First-principles data

A neutral native N interstitial (N<sub>i</sub>) in MgHf<sub>2</sub>N<sub>3</sub>I in P4/mmm, No. 123 (simulation box of 28 atoms) was studied in r2SCAN+rVV10, where its DOS near E<sub>F</sub> (about ±0.4 eV) equals 0.121 states/eV per atom.
Within DFT-PBEsol, a freestanding sheet of Mo<sub>3</sub>WS<sub>4</sub>Te<sub>4</sub> (remark: doubtful) is found to have an E<sub>vac</sub> − E<sub>CBM</sub> of 4.8 eV.
A freestanding sheet of antimony(III) selenide was studied in DFT (LDA), where its ionisation energy equals 5.5 eV.
The (110) surface of TiSiGe in F222 (4.3 Å film) was studied in DFT-PBE, where its electron work function equals 3.8 eV.